First-principles data

amorphous HfO$_{2}$ with 6.7×10¹⁴ OH/cm², H2O adsorbed on a full inhibitor layer of 1-octanethiol (bound by OctSH + OH* → C8H17S* + H2O; 4.2 per nm²), 1.19 nm² cell, gas at 10 Pa; transition-state theory on optB88-vdW//r2SCAN+rVV10 (remark: r2SCAN+rVV10 missed its lab check on layers' densities and losses; one patch of a glass that a learned potential made); log10 θ$_{mol}$,eq (fractional, non-reactive) at 250 °C -2.7
clean (0001) facet of Ru, reaction Ru(tmm)(CO)3 → Ru(tmm)(CO)2* + CO* (Ru(tmm)(CO)3 = tricarbonyl(trimethylenemethane)ruthenium) at a full inhibitor layer of 1-octanethiol (bound by OctSH → C8H17S* + ½ H2; 5.7 per nm²), less one molecule per cell,, 1.57 nm² cell; optB88-vdW//r2SCAN+rVV10 (remark: not checked against measurements; the inhibitors move aside, over an unknown barrier; the reference layer relaxed to a lower form); reaction energy with the products still adsorbed, referenced to the separated reactants -0.85 eV
TiN(111), with a full layer of O in the places of the next N, and H on one O in three, carrying the product of O-H* + Mo(MeCp)(CO)2(NO) → O-Mo(CO)2(NO)* + MeCpH, reaction Mo(CO)2(NO)* + H2 → Mo(CO)(NO)(H2)* + CO, 0.93 nm² cell, gas at 10 Pa; transition-state theory on optB88-vdW//r2SCAN+rVV10 (remark: not checked against measurements; a higher saddle may lie on the way); k$_{B}$ T² d ln k/dT for the reaction from the adsorbed state at 250 °C 1.60 eV; log10 k$_{fwd}$ (k$_{fwd}$ in s⁻¹, adsorbed reactant) at 250 °C -4.7; log10 k$_{r}$ (reverse reaction, k$_{r}$ in s⁻¹) at 250 °C 6.5; base-10 logarithm of the reactive sticking coefficient, 250 °C -17.2
clean (100) facet of Cu, reaction Hf(NMe2)4 → C8H23HfN4* + H* (by C-H scission; Hf(NMe2)4 = tetrakis(dimethylamido)hafnium) at a full inhibitor layer of butanethiol (bound by BuSH → C4H9S* + ½ H2; 5.9 per nm²), 1.01 nm² cell, gas at 10 Pa; transition-state theory on optB88-vdW//r2SCAN+rVV10 (remark: not checked against measurements; a surface atom is drawn up, over an unknown barrier; from a constrained structure, not a true saddle; with estimated vibrations); log10 k$_{fwd}$ (k$_{fwd}$ in s⁻¹, adsorbed reactant) at 250 °C -27.8